r²SCAN+rVV10 run on K2Fe3CuAs4 (C222) finished: magnetic moment = 0.00 Bohr magnetons per atom
DFT (r2SCAN) run on ZrIr2Cu (I4/mmm) finished: magnetic moment = 0.00 Bohr magnetons per atom
DFT (r2SCAN) run on KCoCrF6 (F-43m) finished: magnetic moment = 0.67 Bohr magnetons per atom
r²SCAN+rVV10 run on ordered Hg0.25Zn0.75 (R-3m) finished: magnetic moment = 0.00 Bohr magnetons per atom
DFT (r2SCAN) run on CaEu4Cl4F6 (I4/mmm) (remark: the magnetic order is undecided) finished: magnetic moment = 1.87 Bohr magnetons per atom
r²SCAN+rVV10 run on YSiTe3 (P21/c) finished: magnetic moment = 0.00 Bohr magnetons per atom
DFT (r2SCAN) run on PO2 (Cm) finished: magnetic moment = 0.00 Bohr magnetons per atom
HSEsol run on Cs2AgBi (Cmcm) finished: magnetic moment = 0.00 Bohr magnetons per atom
r²SCAN+U run on Ba6Co5NbO17 (P1) (remark: the magnetic order is undecided) finished: magnetic moment = 0.28 Bohr magnetons per atom
DFT (r2SCAN) run on Li2Cu2GeO5 (C2) finished: magnetic moment = 0.00 Bohr magnetons per atom
DFT (r2SCAN) run on RbCuCrF6 (C2) finished: magnetic moment = 0.00 Bohr magnetons per atom
DFT (r2SCAN) run on ThMnCoGe2 (I-4m2) finished: magnetic moment = 0.94 Bohr magnetons per atom
DFT (r2SCAN) run on LuZrHgGa2 (Cmmm) finished: magnetic moment = 0.00 Bohr magnetons per atom
r²SCAN+rVV10 run on Cs2PbSeBr6 (I4/m) finished: magnetic moment = 0.00 Bohr magnetons per atom
DFT (PBE) run on RbNpO4 (Amm2) finished: magnetic moment = 0.00 Bohr magnetons per atom
r²SCAN+D4 run on (Cl2O)(Cl2)2·H2O (P21) finished: magnetic moment = 0.00 Bohr magnetons per atom
DFT (r2SCAN) run on LuZr2Pt2 (P42/mnm) finished: magnetic moment = 0.03 Bohr magnetons per atom
r²SCAN+rVV10 run on Ba3UN4 (Fmm2) finished: magnetic moment = 0.00 Bohr magnetons per atom
DFT (r2SCAN) run on MnPt (platinum manganese) (Imma) finished: magnetic moment = 0.00 Bohr magnetons per atom
r²SCAN+U run on NaMnWCl6 (R3) finished: magnetic moment = 0.22 Bohr magnetons per atom
r²SCAN+rVV10 run on PBr4Cl5 (P1) finished: magnetic moment = 0.00 Bohr magnetons per atom
DFT-LDA run on TlP6Cl (Pc) finished: magnetic moment = 0.00 Bohr magnetons per atom
r²SCAN+rVV10 run on LiOH·2H2O (Fdd2) finished: magnetic moment = 0.00 Bohr magnetons per atom
DFT (r2SCAN) run on BaCu2Ge2 (Pnma) finished: magnetic moment = 0.00 Bohr magnetons per atom